DFT results

At the HSE06 hybrid DFT level, a defect pair of a Cu atom occupying a Ga lattice site and a Ga antisite on the As site in zinc-blende GaAs (space group #216) (ground-state structure at each charge state q) (remark: the spin is unsure; it may have changed its form) shows a change in formation energy at -2% biaxial strain in the (001) plane in the most favourable orientation (charge 0) of -83 meV.